First-principles data

According to PBEsol, CCdHfNb (P2/m) has an elastic Debye temperature of 347.9 K.

According to HSE06+D3, CH4N2S (thiourea) (P21212) (at 0.5 GPa) has a theoretical smallest direct gap of 4.902 eV.